DFT results

DFT-PBE run on WMo [Imma, no. 74], (001) surface, film 13.3 angstroms in thickness finished: density of states within about 0.2 eV of the Fermi level = 0.680 states/eV per atom
DFT (LDA) run on yttrium monobromide [P-3m1, no. 164], 2D sheet, 3-layer stack finished: density of states within about 0.2 eV of the Fermi level = 1.377 states/eV per atom
DFT-PBE run on lithium iron arsenide [P4/nmm, no. 129] (remark: doubtful) finished: density of states within about 0.2 eV of the Fermi level = 0.657 states/eV per atom
DFT-PBEsol run on B20-type rhodium germanide, (001) surface, film 9.7 angstroms in thickness finished: density of states within about 0.2 eV of the Fermi level = 0.547 states/eV per atom
DFT (LDA) run on VS2 [P-3m1], sheet, 1 layer finished: density of states within about 0.2 eV of the Fermi level = 0.769 states/eV per atom
PBEsol+D3(BJ) run on LiLaBi2 [P4/nmm, no. 129] finished: density of states within about 0.2 eV of the Fermi level = 0.310 states/eV per atom
revPBE run on Cu3Al [Pmmn], (100) surface, 4.2 Å film finished: density of states within about 0.2 eV of the Fermi level = 0.414 states/eV per atom
rev-vdW-DF2 run on WC-type MoN [P-6m2] finished: density of states within about 0.2 eV of the Fermi level = 0.560 states/eV per atom, mean Fermi velocity = 6.167 10⁵ m/s
DFT-PBEsol run on PdNi [R-3m], (11-20) surface, 6.7 Å film finished: density of states within about 0.2 eV of the Fermi level = 1.693 states/eV per atom, spin polarisation near the Fermi level = -78.09 %, largest spin moment on one atom = 0.879 μB
WC run on Au3Cd [Pm-3m], (111) surface, 7.3 Å film (remark: doubtful) finished: density of states within about 0.2 eV of the Fermi level = 0.240 states/eV per atom
DFT-PBEsol run on L10 FeNi [P4/mmm] finished: density of states within about 0.2 eV of the Fermi level = 0.604 states/eV per atom, mean Fermi velocity = 4.703 10⁵ m/s, largest spin moment on one atom = 2.609 μB [observed: Fe0.5Ni0.5 (alloy, Fm-3m): ordered moment 2.6 μB (for Fe, neutron diffraction and magnetometry)]
DFT (r2SCAN) run on ZrV2CN2 [P3m1, no. 156], (11-20) surface, film 7.6 angstroms in thickness finished: density of states within about 0.2 eV of the Fermi level = 0.441 states/eV per atom
SCAN run on WMoGeSi3 [Amm2], (010) surface, 9.1 Å film finished: density of states within about 0.2 eV of the Fermi level = 0.430 states/eV per atom
DFT (r2SCAN) run on NiAl [R-3m] finished: density of states within about 0.2 eV of the Fermi level = 0.379 states/eV per atom, mean Fermi velocity = 6.633 10⁵ m/s
DFT-PBEsol run on Mg3Cd, slab cut parallel to the (111) plane, thickness of about 13 Å, with substitution of the outermost Cd by Sn (remark: doubtful) finished: density of states within about 0.2 eV of the Fermi level = 0.354 states/eV per atom
DFT (LDA) run on NbWO4 [Cmmm], (100) surface, 10.5 Å film finished: density of states within about 0.2 eV of the Fermi level = 0.461 states/eV per atom